Calculated properties

According to r2SCAN+rVV10, BeHPO4·2H2O [P1] has a volume per atom of 8.1 A^3/atom.
At the r2SCAN+D4 level, P3O2F11 [P1] shows a formation energy from the elements of -2.70 eV atom⁻¹.
At the DFT-r2SCAN level, ZnCoSe2O6 [C2] shows a formation energy from the elements of -1.04 eV atom⁻¹.
At the r2SCAN+rVV10 level, CuCsCl3 [P-3] shows a largest atomic magnetic moment of 0.57 μB, a magnetization of 0.00 T and a magnetic energy difference ΔE = E_other − E_FM (lowest-energy other order) of -5 meV per magnetic atom. As measured, CuCsCl3 (phase not stated) has an ordered moment of 0.58 μB (for Cu, 4.2 K, neutron diffraction).